formula & space group & case & theory & softest optical mode frequency at q = 0 (negative if unstable) [cm^-1] \\
\hline
Sr2RhCdN & P4/mmm & - & MACE-MPA-0 (machine-learned potential) & 24.41 \\
Pd5ZnBi & P4/mmm & - & PET-MAD-S 1.6 (machine-learned potential) & 81.37 \\
ordered Ge0.875Si0.125 & P-4m2 & +2% uniaxial strain along [100], other dimensions held & r2SCAN & 76.56 \\
C20H28Cl2O4 & P21/c & - & rVV10 & 23.88 \\
Ti3Co2Al3 & P-62m & - & PET-OMat-S (machine-learned potential) & 153.6 \\
TiVCu & Cmmm & - & r2SCAN & 101.5 \\
Rh3Pt2 & R-3m & - & SevenNet-l3i5 (machine-learned potential) & 44.57 \\
SrAu2Zn2 & P4/nmm & - & HSE06 & 20.72 \\